Calculated properties

| formula | space group | case | theory | remark | result |
|---|---|---|---|---|---|
| bare Ge(100), with buckled dimers (p(2×2)) | - | reaction SiCl3* → SiCl2* + Cl* (further dissociation; following Si2Cl6 → SiCl3* + SiCl3*; the grafted Si is bonded to one Ge of the surface; SiCl3 = trichlorosilyl), slab model with a 1.28 nm² lateral cell | HSE06-D3(BJ)//r²SCAN+rVV10 | not checked against measurements; the saddle may be that of another motion | E_a 1.18 eV; reverse reaction barrier 0.93 eV |
| Si self-diffusion along the Σ19 (331)[1-10] symmetric tilt grain boundary in diamond-cubic Si | - | defect charge 0 | HSE | not checked against measurements | activation energy for diffusion along [11̄0] (including any defect formation energy) 3.19 eV; activation energy for diffusion along [116̄] (including any defect formation energy) 4.30 eV |
| α-cristobalite SiO2(101) with 4.9 single silanols per nm² | - | band of the antisymmetric Hf-Cl stretch of Cl bonded to Hf (mixed with the torsion of OH bonded to Si; one mode per cell) at the reacting site before the step O-HfCl3* + H → O-HfCl2* + HCl (earlier: HfCl4 binds at O-H and loses Cl as HCl), 1.6 nm² cell | rev-vdW-DF2 | not checked against measurements; less sure, as it couples to atoms that were held | per-cell infrared absorption intensity for light polarized normal to the surface 2.9 km/mol |
| gas-phase insertion Ti(CH3)2Cp2 + SiCl2 → Ti(SiCl2CH3)(CH3)Cp2 | - | - | ωB97X-D3(BJ) | - | reacting Ti-C bond length in reactant 1 2.14 Å; Ti-C Mayer BO (reacting bond, reactant 1) 1.11; Ti Hirshfeld charge (first reactant) 0.34 e |
| polar Pca2_1 HfO₂(001) slab between the O faces of two RuO₂(100) electrodes shorted together | - | 8 cation planes thick, rutile RuO2 strained to fit the film, abrupt single-domain model, polarization counted from cubic fluorite, polarized from bottom to top, with one O moved from the film's outermost layer into the electrode at the bottom interface, one per 79 Å², neutral cell | r²SCAN+rVV10 | not checked against measurements; an electrode reconstructed | distance from the vacancy to the nearest Ru atom after relaxation 2.13 Å; distance from the vacancy to the nearest O atom after relaxation 2.03 Å; distance from the vacancy to the nearest Hf atom after relaxation 2.18 Å; relaxed d_min(O–Ru) for the moved O 1.89 Å; distance from the moved O to the nearest O (after relaxation) 2.12 Å |
| zinc blende AlN with Be on 4.17% of the cation sites and Zr on 4.17% of the cation sites | - | stress-free, one quasi-random Al44Be2Zr2N48 cell | r²SCAN+rVV10 | - | effective coordination of N atoms 4.0; mean bond length around N 1.895 Å |
| GaF₃ (011̄2) facet at its site of sixfold coordination | - | reaction Ga(Me2amd)2* + F* + H(Me2amd)(g) → Ga(Me2amd)3* + HF(g) (Me2amd = N,N'-dimethylacetamidinate) at a top Ga atom (originally bonded to 6 F), periodic surface cell, 2.01 nm² in area | HSE06-D3(BJ)//r²SCAN+rVV10 | not checked against measurements; a state may be metastable | reaction energy of the ligand's uptake 0.93 eV |
| amorphous In-Zn-O with In:Zn = 2:1 | - | O atom (neighbours In at 2.21 Å (which has 5 O), In at 2.29 Å (5 O), In at 2.31 Å (5 O), In at 2.39 Å (5 O); 1.84 Å from the defect) at an O vacancy (charge +2; the missing O was bonded to 4 In and 1 Zn; nearest metals In at 2.3 Å, In at 2.3 Å, Zn at 2.4 Å, In at 2.4 Å and In at 2.5 Å) | r²SCAN | not checked against measurements; a learned potential made the glass; without the cell's charged background, about 0.2 eV higher per unit of positive charge; with the core hole its sign may differ | O 1s BE shift (initial state only) vs. mean O BE of the defect-free film 0.74 eV; initial-state oxygen 1s core-electron binding energy minus that of the same atom without the defect 0.94 eV |
| monoclinic HfO2 | P21/c | La on Hf's site next to N on O's site, charge -1, spin 1/2, on the O site with 4 Hf at a mean 2.20 Å, about C1 symmetry, nucleus: Hf with 6 O at 2.05 to 2.24 Å and 1 N at 2.24 Å, 2.24 Å from the atom with the most spin | r²SCAN on HSE06 geometries | this charge is never the stable one; the isotropic part lacks core polarization | ¹⁷⁷Hf Fermi contact hyperfine interaction -19.7 MHz; dipolar ¹⁷⁷Hf hyperfine coupling constant T (A∥ = a_iso + 2T) -1.03 MHz |
| CoCl₂(101̄4) with one added CoCl₂ unit | - | ligand transfer Cl* + HCOOH → HCOO* + HCl, which hands HCOO to the added Co atom (originally bonded to 4 Cl), periodic surface cell, 1.49 nm² in area | rev-vdW-DF2//r²SCAN+rVV10 | r2SCAN+rVV10 missed its lab check on barriers; a lower path may exist; the saddle may be that of another motion | intrinsic activation energy (relative to the adsorbed reactant) 1.07 eV; transition state energy with respect to the separated reactants -0.04 eV; reverse activation barrier relative to an intermediate 0.43 eV; E_a,overall (largest rise from any state to a later one, incl. desorption) 1.28 eV |
| TaAl₃ | I4/mmm | D022 structure, uniaxial tension along [100] at a constant hydrostatic tension of 2 GPa, all other stress components relaxed, stress and strain measured from the hydrostatic state | r²SCAN | past the first instability in r2SCAN | d(Ta–Al) of the most stretched bond at tensile strain ε = 13.8% 3.072 Å; d(Ta–Al) of the most stretched bond at tensile strain ε = 15% 3.095 Å; d(Ta–Al) of the most stretched bond at tensile strain ε = 15.6% 3.108 Å; d(Ta–Al) of the most stretched bond at tensile strain ε = 16.2% 3.125 Å; d(Ta–Al) of the most stretched bond at tensile strain ε = 17.5% 3.200 Å |
| F-43m phase of BAs with Mg-for-B substitution at 6.25% of the B positions (doping level 2.3×10²¹ cm⁻³) | - | non-SOC calculation, ordered array of neutral impurities, host at its undoped r2SCAN lattice constants | TASK on r²SCAN geometries | not checked against measurements | number of free holes per dopant atom 1 |
| protolytic elimination of H₂ from SiHFI₂ + HF to form SiF₂I₂ in the gas phase | - | - | ωB97X-D3(BJ) | - | S(TS) − S(separated reactants) at 298 K and 1 bar on the singlet spin surface -145.6 J/(mol K); vibrational zero-point component of Δ‡H on the singlet PES referenced to the separated reactants -1.7 kJ mol⁻¹ |
| amorphous InGaZnO_x (In/Ga/Zn molar ratio 2/1/2) | - | Ga atom (bonded to 5 O at 1.88 to 2.02 Å), quenched sample no. 6, free of defects | HSE06 on r²SCAN geometries | such values missed their lab check; a learned potential made the glass | nuclear quadrupole coupling constant C_Q of ⁷¹Ga 28.5 MHz |
| the gas-phase ligand exchange SiH2I2 + TiCl4 → SiHClI2 + TiHCl3 | - | - | r²SCAN-D4//ωB97X-D3(BJ) | not checked against measurements | heat of reaction ΔH at 298 K 97.0 kJ mol⁻¹ |
| alpha-CaF₂ | - | pair made of a missing Ca atom and a Ga-for-Ca substitution, in the lowest-energy configuration along its migration path | GGA-PBEsol | a rival form or path lies close; not checked against measurements | lowest principal value of the defect elastic dipole, q = -1, Fermi energy at the valence-band maximum (expansion positive) 3.6 eV; intermediate principal value of the force dipole tensor (elastic dipole, positive for dilation of the crystal) in the -1 charge state, E_F at the valence band top 4.5 eV; highest principal component of the elastic dipole tensor, P_max (charge state -1, Fermi level at the valence band maximum, positive for expansion of the host) 6.8 eV |